crystal	space group	theory	shear modulus of elasticity [GPa]	E [GPa]	Poisson ratio (ν)	crystallographic density Dx [g/cm³]	bulk modulus of elasticity [GPa]	elastic anisotropy (universal index)
GdCo4B4	P42/nmc, tetragonal	DFT (r2SCAN)	114	294	0.29	8.29	236	0.61